crystal; system; method; remark; built-in voltage Vbi (top minus bottom electron barrier, D = 0) [V]
(0001)-oriented wurtzite Al0.67Sc0.33N sandwiched between bottom Pt(111) and top W(110) in short circuit; 8 cation planes thick, ordered alloy with zigzag chains of the rarer cation, fcc Pt and bcc W strained to fit the film, abrupt single-domain model; LDA on r²SCAN+rVV10 geometries; "not checked against measurements; an electrode reconstructed; such voltages were far off in lab checks, mostly with the wrong sign"; -0.70
Pca2_1 Hf0.5Zr0.5O2(111) ferroelectric capacitor with Pt(111) electrodes under short-circuit boundary conditions; 6 cation planes thick, ordered alloy, fcc Pt strained to fit the film, abrupt single-domain model, polarization counted from cubic fluorite, with Ta in place of all the outermost cations and 1/2 O added for each outermost cation at its top interface; r²SCAN+rVV10; "not checked against measurements; an electrode reconstructed; such voltages were far off in lab checks, mostly with the wrong sign"; -0.40
ferroelectric o-phase (Pca21) Hf0.5Zr0.5O2 (001) layer between two grounded Mo (110) contacts; 8 cation planes thick, ordered alloy, bcc Mo strained to fit the film, abrupt single-domain model, polarization counted from cubic fluorite, with Mg in place of all the outermost cations and 1 O removed for each outermost cation at its top interface; RPBE on r²SCAN+rVV10 geometries; "not checked against measurements; such voltages were far off in lab checks, mostly with the wrong sign"; 0.95
polar Pca2_1 HfO2(001) slab between the Ti faces of two TiN(111) electrodes shorted together; 8 cation planes thick, rock-salt TiN strained to fit the film, abrupt single-domain model, polarization counted from cubic fluorite, with 1/2 O added and 1/2 H added for each outermost cation at its top interface; LDA on r²SCAN+rVV10 geometries; "not checked against measurements; such voltages were far off in lab checks, mostly with the wrong sign"; -0.02
a shorted capacitor of polar (Pca21) Hf0.5Zr0.5O2 (001) on Ti-ended TiN(111) and under Nb-ended NbN(111); 8 cation planes thick, ordered alloy, rock-salt TiN and rock-salt NbN strained to fit the film, abrupt single-domain model, polarization counted from cubic fluorite; LDA on r²SCAN+rVV10 geometries; "not checked against measurements; an electrode reconstructed; a band edge may be pinned at the Fermi level; electrons in the film probably pin an interface's barrier; such voltages were far off in lab checks, mostly with the wrong sign"; 0.06
short-circuited RuAl(110)/Hf0.5Zr0.5O2(001)/RuAl(110) capacitor with a ferroelectric Pca2_1 film; 8 cation planes thick, ordered alloy, CsCl-type RuAl strained to fit the film, abrupt single-domain model, polarization counted from cubic fluorite, with 1/2 O removed and 1/2 F added for each outermost cation at its top interface; RPBE on r²SCAN+rVV10 geometries; "not checked against measurements; such voltages were far off in lab checks, mostly with the wrong sign"; 0.17
Pt(111)/wz-AlN(0001)/Pt(111) heterostructure under short-circuit conditions; 8 cation planes thick, fcc Pt strained to fit the film, single domain, with 1/3 O added for each outermost cation at its top interface; RPBE on r²SCAN+rVV10 geometries; "not checked against measurements; an electrode reconstructed; an interface reacted; such voltages were far off in lab checks, mostly with the wrong sign"; -0.68
polar Pca2_1 Hf0.5Zr0.5O2(001) slab between the Ti faces of two TiN(111) electrodes shorted together; 8 cation planes thick, ordered alloy, rock-salt TiN strained to fit the film, abrupt single-domain model, polarization counted from cubic fluorite, with 1/6 O removed for each outermost cation at its top interface; RPBE on r²SCAN+rVV10 geometries; "not checked against measurements; a band edge is near the Fermi level in r2SCAN+rVV10, so carriers may spill into the film; electrons in the film probably pin an interface's barrier; such voltages were far off in lab checks, mostly with the wrong sign"; 0.01
ferroelectric o-phase (Pca21) ZrO2 (001) layer between two grounded W (110) contacts; 8 cation planes thick, bcc W strained to fit the film, abrupt single-domain model, polarization counted from cubic fluorite, with 1/2 O removed for each outermost cation at its top interface; RPBE on r²SCAN+rVV10 geometries; "not checked against measurements; such voltages were far off in lab checks, mostly with the wrong sign"; -0.31
a shorted capacitor of tetragonal (P4mm) PbZr0.5Ti0.5O3 (001) between Au(001) electrodes; 16 cation planes thick, ending in (Zr,Ti)O2 below and PbO above, ordered alloy, fcc Au strained to fit the film, abrupt single-domain model; LDA on r²SCAN+rVV10 geometries; "not checked against measurements; sensitive to the k-mesh; such voltages were far off in lab checks, mostly with the wrong sign"; 0.33
Mo(110)/wz-Al0.67Sc0.33N(0001)/Mo(110) heterostructure under short-circuit conditions; 8 cation planes thick, ordered alloy with zigzag chains of the rarer cation, bcc Mo strained to fit the film, abrupt single-domain model, with 1/3 H added for each outermost cation at its top interface; LDA on r²SCAN+rVV10 geometries; "not checked against measurements; such voltages were far off in lab checks, mostly with the wrong sign"; -0.01
wurtzite-phase AlN (0001) layer between two grounded Ru (0001) contacts; 8 cation planes thick, hcp Ru strained to fit the film, abrupt single-domain model, with 2/3 N added for each outermost cation at its top interface; RPBE on r²SCAN+rVV10 geometries; "not checked against measurements; such voltages were far off in lab checks, mostly with the wrong sign"; -0.65
short-circuited capacitor of tetragonal P4mm PbZr0.5Ti0.5O3(001) with TiN(001) electrodes; 16 cation planes thick, ending in (Zr,Ti)O2 below and PbO above, ordered alloy, rock-salt TiN strained to fit the film, abrupt single-domain model; PBEsol on r²SCAN+rVV10 geometries; "not checked against measurements; the electrode is strained by up to 5.5%; sensitive to spin; a band edge may be pinned at the Fermi level; carriers spilled into the film in r2SCAN+rVV10, so barriers and fields reflect a pinned band edge, not the interface; electrons in the film probably pin an interface's barrier; such voltages were far off in lab checks, mostly with the wrong sign"; 0.17